SevenNet-l3i5 (machine-learned potential) run on HfNbO₄ (I4̄m2) finished: elastic stiffness coefficient c44 = 23.19 GPa, polycrystalline Poisson's ratio ν (Hill average) = 0.422, isotropic aggregate V_P = 5.668 km s⁻¹, aggregate shear-wave velocity V_S = 2.081 km s⁻¹, θ_D^el = 292.1 K
GGA-PBEsol run on Na₃CaLaSe₄ (P4̄3m) finished: heat of formation = -1.27 eV atom⁻¹
revPBE run on Au4CuAgSn6 (P3m1), +1.5% uniaxial strain along [0001], other dimensions held finished: density of states within about 0.4 eV of the Fermi energy = 0.341 states/eV per atom
PBE+D3(BJ) run on InS (indium(II) sulfide) (P6̄m2), biaxially strained by -1.5% in the (0001) plane finished: cell parameter a = 3.813 angstrom, c-axis length = 16.18 angstrom, theoretical density = 4.790 g/cm3, ⟨d_NN⟩ = 2.515 angstrom, shortest center-to-vertex distance in the In coordination polyhedron = 2.515 angstrom, distance from indium to the furthest atom in its first coordination sphere = 2.782 angstrom; vs lab value: unstrained InS (Pnnm): density 5.18 g/cm³